Within HSE12s, Nb3WMo6(010) [P21/m, #11] (d_slab = 6.7 Å) is found to have a theoretical band gap of 0.00 eV.